DFT results

h-BN-like GaN with 25% In substitution on the cation sublattice, layers constrained to be planar, stress-free, one quasi-random Ga36In12N48 cell | r2SCAN+rVV10 | Q_Bader(Ga), mean: 1.69 e | Q_Bader(In), mean: 1.64 e | Q_Bader(N), mean: -1.67 e
monoclinic P21/c Hf0.5Zr0.5O2 with 18.8% cation-site Ga doping and 4.69% of O sites vacant for charge compensation, stress-free, one quasi-random Hf13Zr13Ga6O61 cell | r2SCAN+rVV10 | Q_Bader(Ga), mean: 1.99 e | Q_Bader(Hf), mean: 2.71 e | Q_Bader(Zr), mean: 2.68 e | Q_Bader(O), mean: -1.34 e